Simulation summary

Q: What does DFT (r2SCAN) give for lanthanum copper tin selenide (La₃CuSnSe₇) (#173) (uniaxially strained by -4.5% along [112̄0], zero transverse strain)?
A: The average nearest-neighbor distance ⟨d_NN⟩ is 2.562 Å, the minimum first-shell coordination distance d_min of Sn is 2.485 Å and the longest Sn bond length in the first coordination shell is 2.542 Å.

Task: estimate the r²SCAN-L result for LaAu₅ intermetallic (#123).
Answer: cell volume per atom 21 Å³/atom

Task: estimate the r²SCANh+SOC result for Ba2CuAgCd2S5 (Cm).
Answer: calculated minimum direct energy gap 2.020 eV

Q: What does PBEsol+DMFT give for titanium oxide (Ti₆O) (#162) (uniaxially strained by +2% along [112̄0], zero transverse strain)?
A: The largest local d moment surviving at long times in the paramagnet is 0.131 Bohr magnetons, the largest unscreened (instantaneous) d-shell local moment is 1.654 Bohr magnetons and the m*/m_band is 1.255.

Q: What does DFT (r2SCAN) give for BaRh₂Sn intermetallic (#166) (uniaxial [0001] strain of -1.5%)?
A: The cell volume per atom is 25 Å³/atom.

Q: What does hybrid DFT (HSE06) give for ordered Mg₀.₅Hg₀.₅Te (#31) (3 GPa)?
A: The longest Hg bond length in the first coordination shell is 2.791 Å and the relative volume variation is -6.481 %.

Task: estimate the DFT-PBEsol result for La4Ga2Sn3Ge3 (C2).
Answer: cell volume per atom 25 Å³/atom

Q: What does DFT (r2SCAN) give for Sc4AsSe3 (Cmmm) (+2% biaxial strain in the (001) plane)?
A: The lattice parameter along the a axis is 7.911 Å, the cell parameter along the b axis is 11.17 Å, the lattice parameter c is 3.805 Å, the density ρ is 4.857 g/cm^3, the average nearest-neighbor distance ⟨d_NN⟩ is 2.710 Å and the minimum first-shell coordination distance d_min of Se is 2.747 Å.

Task: estimate the DFT (r2SCAN) result for B₅N₂P₂As (#160).
Answer: calculated minimum direct energy gap 0.681 eV

Task: estimate the rVV10 result for SnGeBi₂S₅ (#160).
Answer: incompressibility 35 GPa

Task: estimate the hybrid DFT (HSE06) result for Rb₃AuC₄N₄ (#161) (remark: doubtful: the cell isn't fully relaxed).
Answer: calculated minimum direct energy gap 5.701 eV, Hill shear modulus 4.59 GPa, Hill Young's modulus E_H 12.39 GPa, elastic stiffness constant C11 18.44 GPa, elastic stiffness constant C12 8.90 GPa and elastic stiffness constant C13 11.82 GPa

Task: estimate the hybrid DFT (HSE06) result for GeSi3 (P-4m2) (+0.8% uniaxial strain along [100]).
Answer: calculated energy band gap 1.0 eV

Task: estimate the vdW-DF3-opt1 result for IrCuAl₂ intermetallic (#67).
Answer: cell volume per atom 13 Å³/atom

Task: estimate the DFT (r2SCAN) result for cadmium tin selenide (Cd₄SnSe₅) (#139) (uniaxial [110] strain of +2%).
Answer: lattice parameter along the a axis 4.096 Å, lattice parameter c 28.61 Å, density ρ 6.667 g/cm^3, average nearest-neighbor distance ⟨d_NN⟩ 2.817 Å, minimum first-shell coordination distance d_min of Sn 2.859 Å and longest Sn bond length in the first coordination shell 2.933 Å

Q: What does DFT-PBEsol give for Nb₅Mo₃ intermetallic (#123) (1.5 GPa)?
A: The lowest zone-centre optic mode frequency (negative when imaginary) is 59.01 1/cm.

Q: What does HSEsol give for titanium zirconium nitride (Ti₄ZrN₄) (#87)?
A: The cell volume per atom is 11 Å³/atom.

Q: What does DFT-PBEsol give for Zr₃RuAl₃Sn₂ intermetallic (#189)?
A: The formation energy from the elements is -0.5 eV/atom.

Task: estimate the PET-OMAD-S (machine-learned potential) result for SnPbSi₂CGe₃ (#8).
Answer: formation energy from the elements 0.4 eV/atom

Q: What does DFT (r2SCAN) give for tin zirconium chloride (SnZrCl₆) (#148)?
A: The lowest zone-centre optic mode frequency (negative when imaginary) is 39.56 1/cm, the mean clamped-ion dielectric constant is 4.308 and the directionally averaged long-wavelength refractive index is 2.076.

Q: What does DFT (r2SCAN) give for K2TeBr4I2 (I4/m) (-1.5% biaxial strain in the (001) plane)?
A: The low-frequency dielectric constant is 9.

Task: estimate the DFT-PBEsol result for Cr₃FeAl₄ intermetallic (#123) (remark: not the ground state).
Answer: incompressibility 141 GPa

Task: estimate the PET-OMAD-S (machine-learned potential) result for barium gallium telluride (BaGa₂Te₄) (#125).
Answer: lowest zone-centre optic mode frequency (negative when imaginary) 26.63 1/cm, mean κ_lat (T = 300 K) 1.227 W/(m·K), κ_ph(300 K) perpendicular to the c axis 0.949 W/(m·K), lattice thermal conductivity in the c direction at 300 K 1.784 W/(m·K) and mean phonon thermal conductivity κ_ph at 300 K, excluding phonon-isotope scattering 1.240 W/(m·K)

Task: estimate the DFT-PBEsol result for Sc2GaAlN4 (P4mm) (remark: doubtful: the gap is so narrow that the bands may be inverted).
Answer: conduction-band effective mass 0.22 m_0

Q: What does DFT-PBEsol give for MoRu₂ intermetallic (#15)?
A: The avg. NN distance at the Ru site (12 neighbors) is 2.704 Å.

Q: What does hybrid DFT (HSE06) give for Zr₃C₂N (#139) (remark: doubtful: it includes the strain energy of another functional's geometry)?
A: The formation energy from the elements is -1.4 eV/atom.

Q: What does TASK give for Cd3Zn3S4Se2 (P3m1)?
A: The calculated minimum direct energy gap is 2.686 eV.

Task: estimate the DFT-PBEsol result for BaSrO4 (Cmmm).
Answer: formation energy from the elements -2.0 eV/atom

Task: estimate the DFT (LDA) result for Th2NPO (P3m1).
Answer: formation energy from the elements -2.6 eV/atom

Task: estimate the HSE06+D3 result for CSe₂ (#64) (4.5 GPa) (remark: doubtful: two programs disagree under rVV10).
Answer: lattice parameter along the a axis 5.834 Å and cell parameter along the b axis 5.280 Å

Q: What does DFT-PBEsol give for Pd₂Zn₃ intermetallic (#166)?
A: The elastic stiffness constant C33 is 218.2 GPa, the elastic stiffness constant C44 is 39.94 GPa, the Poisson's ratio (Voigt–Reuss–Hill average) is 0.367, the polycrystalline longitudinal sound velocity is 4.511 km/s, the S-wave velocity of the polycrystalline material is 2.067 km/s and the Debye temperature from elastic constants is 288.9 K.

Q: What does r²SCAN+D3(BJ)-ATM give for rock-salt NaBr (Fm-3m) (+2.25% shear strain between [110] and [001])?
A: The strain energy per atom is 0.449 meV atom⁻¹ and the shear stress is 0.249 GPa.

Task: estimate the DFT (LDA) result for TlInSeCl₆ (#82) (uniaxial [001] strain of -2.4%).
Answer: cell volume per atom 24 Å³/atom